r2SCAN+rVV10 run on CsGa19Ge17Te18 (R3m) finished: volume = 33 Å³/atom
r2SCAN+U run on lithium manganese iron fluoride (Li3MnFe2F12) (Imm2) finished: volume = 11 Å³/atom
r2SCAN+rVV10 run on NpSbTe (P4/nmm) finished: volume = 29 Å³/atom
DFT-r2SCAN run on potassium platinum arsenide (K2PtAs2) (Pbca) finished: volume = 23 Å³/atom